First-principles data

compound	case	method	remark	work function with the adsorbate [eV]
pristine Mo(110)	intact adsorbed 1,3-dimethylimidazol-2-ylidene, adsorbed at an areal density of 0.89/nm²	r2SCAN on r2SCAN+rVV10 geometries	-	3.44
pristine Ru(0001)	reacted SnCl4 (split into Sn (on Ru) and 4 × Cl (on Ru)), adsorbed at an areal density of 0.99/nm²	r2SCAN on r2SCAN+rVV10 geometries	other products may be lower	4.83